crystal & space group & case & experiment & method & remark & result \\
\hline
As2Se3 & C2/m, #12 & cobalt on the arsenic site (3-fold site), 1/12 substitution & undoped As2Se3 (phase not stated): optical gap = 1.78 eV (single crystal, 298 K, photon energy where absorption coefficient is 100 cm-1) & HSE06 & - & computed maximum gap around the Fermi energy 1.077 eV; computed gap between the highest occupied and lowest unoccupied levels 1.077 eV \\
Ca2VMnO7 & Cm & - & - & HISS & - & computed maximum gap around the Fermi energy 4.030 eV; computed gap between the highest occupied and lowest unoccupied levels 4.030 eV; max. atomic spin moment ms 1.647 Bohr magnetons \\
GaPOS3 & P1, #1 & neutral antisite phosphorus on the gallium sublattice, 36-atom supercell & - & DD-PBE0 & - & computed maximum gap around the Fermi energy 3.523 eV; computed gap between the highest occupied and lowest unoccupied levels 3.523 eV \\
Mg3GaAlN4 & Cc, #9 & - & - & Hartree-Fock & - & computed maximum gap around the Fermi energy 10.71 eV; computed gap between the highest occupied and lowest unoccupied levels 10.71 eV \\
Mg3Cd3Zn2Se8 & P-4 & - & - & HSE12 & - & computed maximum gap around the Fermi energy 2.737 eV; computed gap between the highest occupied and lowest unoccupied levels 2.737 eV \\
NaLiBa2H6 & P4/mmm, #123 & neutral sodium vacancy, 40-atom supercell & - & r2SCAN & - & computed maximum gap around the Fermi energy 2.684 eV; computed gap between the highest occupied and lowest unoccupied levels 0.000 eV \\
chalcopyrite AgInS2 & I-42d, #122 & chromium on the silver site, 1/8 substitution & undoped AgInS2 (chalcopyrite, I-42d): band gap = 1.9 eV (direct, at unspecified low temperature, electroreflectance) & DD-RSH-CAM & doubtful: the moment doesn't fit the electron count, so bands are partly filled on this k-mesh & computed maximum gap around the Fermi energy 0.815 eV; computed gap between the highest occupied and lowest unoccupied levels 0.000 eV; cell spin magnetic moment 4.75 Bohr magnetons; max. atomic spin moment ms 4.044 Bohr magnetons \\
B-Ta2O5 & C2/c & neutral O interstitial, 28-atom cell & undoped Ta2O5 (phase not stated): band gap = 3.9 eV & GW (G0W0@PBE) & - & computed maximum gap around the Fermi energy 4.210 eV; computed gap between the highest occupied and lowest unoccupied levels 4.210 eV \\